Simulation summary

the O–Pt pair (neutral atoms, isolated) (lowest state identified, atoms colliding head-on, vs. initial relative kinetic energy) was studied in scalar-relativistic MP2 (remark: not checked against measurements; lacks spin-orbit coupling, which matters here), where its distance of closest approach at 1 eV equals 1.363 Å, its distance of closest approach at 3 eV equals 1.325 Å, its distance of closest approach at 10 eV equals 1.232 Å, its distance of closest approach at 30 eV equals 1.089 Å and its distance of closest approach at 100 eV equals 0.884 Å.
the As–Hf pair (neutral atoms, isolated) (lowest state identified, atoms colliding head-on, vs. initial relative kinetic energy) was studied in scalar-relativistic MP2 (remark: not checked against measurements; lacks spin-orbit coupling, which matters here), where its distance of closest approach at 1 eV equals 1.816 Å, its distance of closest approach at 3 eV equals 1.752 Å, its distance of closest approach at 10 eV equals 1.608 Å, its distance of closest approach at 30 eV equals 1.400 Å and its distance of closest approach at 100 eV equals 1.130 Å.
the Cl–Kr pair (neutral atoms, isolated) (lowest state identified, atoms colliding head-on, vs. initial relative kinetic energy) was studied in scalar-relativistic ωB97M-V (remark: not checked against measurements), where its distance of closest approach at 1000 eV equals 0.531 Å and its distance of closest approach at 3000 eV equals 0.3546 Å.
an isolated pair of neutral Rb and Sn atoms (lowest electronic state found, head-on collision, by centre-of-mass energy) was studied in scalar-relativistic ωB97M-V (remark: not checked against measurements), where its distance of closest approach at 1 eV equals 2.436 Å, its distance of closest approach at 3 eV equals 2.195 Å, its distance of closest approach at 10 eV equals 1.858 Å, its distance of closest approach at 30 eV equals 1.544 Å, its distance of closest approach at 100 eV equals 1.209 Å and its distance of closest approach at 300 eV equals 0.936 Å.
an isolated pair of neutral Cr and Ba atoms (lowest electronic state found, head-on collision, by centre-of-mass energy) was studied in scalar-relativistic MP2 (remark: not checked against measurements), where its distance of closest approach at 1 eV equals 2.447 Å, its distance of closest approach at 3 eV equals 2.036 Å, its distance of closest approach at 30 eV equals 1.383 Å, its distance of closest approach at 100 eV equals 1.105 Å, its distance of closest approach at 300 eV equals 0.864 Å and its distance of closest approach at 1000 eV equals 0.617 Å.
Within scalar-relativistic Hartree-Fock, the Ne–Sr pair (neutral atoms, isolated) (lowest state identified, atoms colliding head-on, vs. initial relative kinetic energy) (remark: not checked against measurements) is found to have a distance of closest approach at 1 eV of 2.189 Å, a distance of closest approach at 3 eV of 1.853 Å, a distance of closest approach at 10 eV of 1.533 Å, a distance of closest approach at 30 eV of 1.233 Å, a distance of closest approach at 100 eV of 0.913 Å and a distance of closest approach at 300 eV of 0.685 Å.
Within scalar-relativistic MP2, an isolated pair of neutral O atoms (lowest electronic state found, head-on collision, by centre-of-mass energy) (remark: not checked against measurements) is found to have a distance of closest approach at 1 eV of 0.924 Å, a distance of closest approach at 3 eV of 0.896 Å, a distance of closest approach at 10 eV of 0.828 Å, a distance of closest approach at 1000 eV of 0.2492 Å and a distance of closest approach at 3000 eV of 0.1376 Å.
Within scalar-relativistic Hartree-Fock, an isolated pair of neutral Br and Ag atoms (lowest electronic state found, head-on collision, by centre-of-mass energy) (remark: not checked against measurements) is found to have a distance of closest approach at 1 eV of 1.933 Å, a distance of closest approach at 3 eV of 1.832 Å, a distance of closest approach at 10 eV of 1.638 Å, a distance of closest approach at 30 eV of 1.405 Å, a distance of closest approach at 100 eV of 1.133 Å and a distance of closest approach at 300 eV of 0.903 Å.